| crystal | space group | case | theory | remark | result |
|---|---|---|---|---|---|
| c-In<sub>2</sub>O<sub>3</sub> | - | Ir dopant on an In site, 6-coordinate In site, mean In–O bond length 2.18 Å, spin-only moments 2 μB (charge +2) and 1 μB (charge +1) | DFT-HSE06 | such energies were too low in their lab check | vertical photoluminescence energy for electron capture at charge +2 0.64 eV; vertical optical transition energy for electron ionization at q = +1 2.16 eV |
| wurtzite AlN alloyed with Zn and Zr at 8.33% and 8.33% of the cation sites, respectively | - | film orientation (0001), biaxial strain +3%, one Al<sub>40</sub>Zn<sub>4</sub>Zr<sub>4</sub>N<sub>48</sub> SQS, switching path: uniform, via layered hexagonal | r²SCAN+rVV10 | not checked against measurements | polarisation switching barrier 172.6 meV per formula unit; energy of the switched state relative to the initial state, with the dopant sites unchanged -2.3 meV per formula unit; P<sub>s</sub> = ΔP/2 along the c axis 109.7 μC/cm² |
| amorphous indium-gallium oxide (1:2 In:Ga) | - | O atom (neighbours Ga at 1.82 Å (which has 4 O), Ga at 1.84 Å (4 O); 3.78 Å from the defect) at an O vacancy (charge 0; the missing O was bonded to 2 In and 1 Ga; nearest metals In at 1.6 Å, Ga at 1.8 Å, In at 2.7 Å, Ga at 3.0 Å and Ga at 3.3 Å) | LAK ΔSCF on r²SCAN geometries | not checked against measurements; a learned potential made the glass | O 1s binding energy relative to the average for oxygen in the defect-free film -0.21 eV |
| clean rutile GeO<sub>2</sub>(110) surface | - | etch step CF4(g) → CF3 (on 1 O) + F (on 1 Ge) (CF4 breaking its C-F bond), periodic slab with a lateral area of 1.07 nm² | r²SCAN+rVV10 | sensitive to the slab's thickness | scissile F–C bond length in the transition structure 2.29 Å |
| ZrN | Fm-3m | Be on Zr's site | PBEsol on r²SCAN geometries | not checked against measurements | solution energy of Be relative to bulk Be and bulk Zr 3.27 eV |
| zinc-blende GaAs | F-43m | S on As's site next to a vacancy of Ga, charge -1, spin 1/2, about Cs symmetry, nucleus: Ga with 4 As at 2.43 to 2.48 Å, 2.43 Å from the atom with the most spin, mean of 2 alike | DD-PBE0 on HSE06 geometries | rough, as it's sensitive to the k-mesh; the isotropic part lacks core polarization | isotropic hf interaction constant a of ⁶⁹Ga -20.4 MHz; axial hyperfine coupling constant b of ⁶⁹Ga (with A∥ = a + 2b) 2.09 MHz |
| reaction Zr(CH3O)(MeCp)* → Zr(MeCp)* + CH3O* on Al-terminated D023-ZrAl3(110) | - | - | harmonic transition-state theory on r²SCAN+rVV10//rev-vdW-DF2 | the same calculation in rev-vdW-DF2 missed its lab check on barriers | log10 of the forward rate coefficient in s⁻¹ at 200 °C 3.1; log10 of the forward rate coefficient in s⁻¹ at 300 °C 4.8; log10 of the forward rate coefficient in s⁻¹ at 400 °C 6.0; log10 of the site-normalized backward rate constant in s⁻¹ at unit coverages, 300 °C 3.6 |
| PtSSe/SnS<sub>2</sub> heterobilayer (top/bottom) in AbC/AcB stacking, upper layer S-Pt-Se bottom to top | - | sites labeled bottom to top, uppercase for anions and lowercase for cations, strained to the same lattice parameter | r²SCAN+rVV10 | not checked against measurements | vertical separation between the closest atomic planes of neighboring layers 3.008 Å; out-of-plane potential difference (top minus bottom, in vacuum) 690.0 mV; interlayer shear mode (SM) frequency for rigid layers 16.8 1/cm; ω<sub>LBM</sub> (rigid layers) 30.6 1/cm; 2D electron density lost by the bottom layer to the top layer 0.59 ×10¹² cm⁻² |
| the reaction AlH3(N(CH3)3)* → AlH2(N(CH3)3)* + H* on Al/Sc-terminated Al3Sc(111) precovered with 2.5 Me-amd per nm² | - | 2.03 nm² cell, Me-amd: N,N'-dimethylacetamidinate | harmonic transition-state theory on rev-vdW-DF2 | this method missed its lab check on clean surfaces' barriers; the layer rearranges into a higher form than its reference, and a lower one may exist; it may split as it lands; may be too fast, as any rise to the separated fragments isn't counted | log10 of the forward rate coefficient in s⁻¹ at 200 °C 12.0; log10 of the forward rate coefficient in s⁻¹ at 300 °C 12.1; log10 of the forward rate coefficient in s⁻¹ at 400 °C 12.3 |
| rutile TiO<sub>2</sub> | P4<sub>2</sub>/mnm | Tc dopant on a Ti site, charge -1, spin 1, about D2h symmetry, nucleus: O with 3 Ti at 1.93 to 1.99 Å, 5.39 Å from the atom with the most spin, mean of 4 alike | DD-PBE0 on HSE06 geometries | the sign means little, as η is near 1 | oxygen-17 quadrupole coupling constant (QCC) 1.41 MHz |
| reaction HfCp2N* + H* → HfCpN* + CpH* on Hf/N-terminated HfN(100) | - | - | r²SCAN+rVV10//rev-vdW-DF2 | this method puts whole depositions too far uphill; an adsorbate's ring lies on the surface, and has nearly left its metal | reaction energy at infinite separation of the adsorbed species 0.71 eV |
| gaseous TeCl(NEt2) | - | name: chloro(diethylamido)tellurium | binary-encounter-Bethe (BEB) theory on Hartree-Fock orbitals with an ωB97M-V threshold | not checked against measurements | k<sub>iz</sub> (Maxwellian, T<sub>e</sub> = 2 eV) 8.2e-16 m³/s; k<sub>iz</sub> (Maxwellian, T<sub>e</sub> = 3 eV) 5.4e-15 m³/s; k<sub>iz</sub> (Maxwellian, T<sub>e</sub> = 5 eV) 3.1e-14 m³/s; k<sub>iz</sub> (Maxwellian, T<sub>e</sub> = 10 eV) 1.5e-13 m³/s |